Computed values

Task: estimate the SevenNet-l3i5 (machine-learned potential) result for PdNiGe₂ (space group Pmc2₁, No. 26) (-0.75% strain applied along the [010] axis).
Answer: strain energy 0.160 meV per atom and uniaxial tensile stress (negative in compression) -0.436 GPa